| formula | system | theory | remark | result |
|---|---|---|---|---|
| a free-standing (011) film of 8 cation layers cut from polar orthorhombic (Pca21) HfO2 | polar axis c, with 5 H2O taken up on each face per 37 Å² cell | r2SCAN+rVV10 | not checked against measurements | mean cation–O bond length for 3-coordinate O on the negatively polarized surface 2.06 Å; mean Bader charge on O atoms coordinated to 3 cations on the negatively poled surface -1.28 e; mean M–(μ_1-OH) distance on the P− side 2.06 Å; average Bader charge of OH coordinated to 1 cation on the negatively polarized surface -0.66 e; average cation–OH bond length for 2-fold coordinated OH on the negative polar surface 2.15 Å; ⟨q_Bader⟩ for OH coordinated by 2 cations on the negative polar face -0.70 e |
| free-standing Hf0.5Zr0.5O2 slab (parent phase: monoclinic P21/c, orientation: (-101), cation layers: 8) | Hf and Zr in alternate planes, with 2 H2O taken up on each face per 35 Å² cell | r2SCAN+rVV10 | not checked against measurements | mean cation–O bond length for 3-coordinate O at the surface 2.10 Å; average Bader charge of surface O_3c -1.31 e; mean cation–OH bond distance for 1-fold coordinated OH at the surface 2.00 Å; net Bader charge averaged over surface OH units each bonded to 1 metal ion -0.68 e; mean metal–ligand bond length of surface OH species attached to 2 metal centres 2.24 Å; average Bader charge of surface OH bonded to 2 cations -0.69 e |
| a free-standing (011) film of 8 cation layers cut from polar orthorhombic (Pca21) ZrO2 | polar axis c, at -3% biaxial strain, with 1 × (OH⁻ added on the positive face and H⁺ added on the negative face) per 36 Å² cell | r2SCAN+rVV10 | not checked against measurements; it may have no barrier to the lower form; only metastable | mean cation–O bond length for 3-coordinate O on the negatively polarized surface 2.13 Å; mean Bader charge on O atoms coordinated to 3 cations on the negatively poled surface -1.32 e; average cation–OH bond length for 2-fold coordinated OH on the negative polar surface 2.26 Å; ⟨q_Bader⟩ for OH coordinated by 2 cations on the negative polar face -0.72 e |